rhombohedral Sc2MnTiO6 [R3] was studied in HSE, where its theoretical widest gap near the Fermi level equals 3.406 eV, its theoretical gap between filled and empty levels equals 3.406 eV and its largest spin moment on one atom equals 4.296 μB.
Within GGA-PBEsol, a neutral Si vacancy (site 2 of 12) in GeSi3 [Pm] (32-atom cell) is found to have a theoretical widest gap near the Fermi level of 0.347 eV and a theoretical gap between filled and empty levels of 0.347 eV.
tetragonal Mn2IrCo3Ga2 [P-4m2] was studied in PBEsol+DMFT, where its largest lasting moment of a d shell in the paramagnet equals 3.400 μB and its largest instantaneous moment of a d shell equals 3.593 μB.
Within mTASK, substitutional Rh on the Zn site (Rh_Zn) in zinc-blende ZnSe [F-43m] (1-in-16 replacement) is found to have a net spin moment of the cell of 3 μB and a largest spin moment on one atom of 1.911 μB.
Within HSE, the (110) face of tetragonal MgHfZrAg [P4mm] (11.1 Å thin film) (remark: doubtful: it includes the strain energy of another functional's geometry) is found to have a surface energy of 1.67 J/m2.
Within HSE, the (0001) surface of CrRh2 [P63/mmc] (6.4 Å film) is found to have a theoretical band gap of 0.00 eV.
monoclinic Ag2Cr2O7 (silver(I) dichromate) [C2/m] was studied in MVS, where its theoretical widest gap near the Fermi level equals 1.102 eV and its theoretical gap between filled and empty levels equals 1.102 eV.
Within r²SCAN, the (11-20) face of hexagonal Na6AsBi [P-6m2] (7.9 Å thin film) is found to have an electron affinity of 3.38 eV.